Simulation summary

At the GGA-PBEsol level, W in Im-3m shows a density of states within about 0.2 eV of the Fermi level of 0.460 states/eV per atom, a mean Fermi velocity of 8.183 10⁵ m/s and an energy relative to the Pm-3n structure of -100.3 meV/atom.